cadmium metastannate [R32], -1.5% isotropic strain within the (0001) plane / MACE-MPA-0 (machine-learned potential) / lowest zone-center optical phonon frequency (negative if imaginary) 80.51 cm-1
Sn$_{2}$OF$_{2}$ [C2/m], +1% isotropic strain within the (001) plane / r2SCAN+rVV10 (remark: doubtful: the k-points may have missed a band edge, or a crossing of bands) / harmonic mean of the directional hole effective masses 0.992 m0
LaGa$_{2}$ [P6/mmm], +0.75% isotropic strain within the (0001) plane / PBEsol / average DOS within approximately ±0.2 eV of the Fermi level 0.566 states/eV per atom / average electron speed at the Fermi level 4.499 10⁵ m/s / strain energy per atom 1.377 meV per atom / direction-averaged in-plane stress σ$_{ip}$ (positive for tension) 1.308 GPa
ordered In$_{0.5}$Al$_{0.5}$N [R3m], lattice fixed to that of InGaN$_{2}$ / rev-vdW-DF2 / harmonic mean of the directional hole effective masses 0.231 m0
Sn2CO6 [C2] / PBE (remark: doubtful) / harmonic mean of the directional hole effective masses 3.447 m0
MnNi [Amm2], uniaxial [010] strain of +2% / PBEsol / largest local magnetic moment (spin contribution) 2.052 Bohr magnetons / strain energy per atom 2.474 meV per atom
GeSi2N4 [P21/m], -1% biaxial strain in the (001) plane / HSE06@PBE / theoretical smallest direct gap 5.632 eV
SnBi2Te4 [I-4m2] / PBE / density ρ 6.903 g/cm3 / avg. NN distance r$_{NN}$ 3.148 Å / unit-cell parameter a 6.327 Å / lattice parameter c 12.58 Å / mean distance between the tin site and the 6 closest atoms 3.159 Å [measured: SnBi2Te4 (trigonal, R-3m): density = 7.49 g/cm³ (calculated from lattice parameters)]